{"compound": "hexagonal LaH₃O₃", "space_group": "P6₃/m, no. 176", "system": "neutral interstitial H (Hᵢ), 28-atom simulation cell, with respect to the elemental phases", "method": "MACE-MPA-0 (machine-learned potential)", "formation enthalpy [eV]": 0.39}
{"compound": "FePd₂Zn", "system": "(110) slab, approximately 8 Å thick", "method": "vdW-DF-cx", "workfunction [eV]": 4.44}